compound, space group, functional, calculated smallest direct gap [eV]
Bi₂O₅, "C2/c, #15", HSE06, 0.44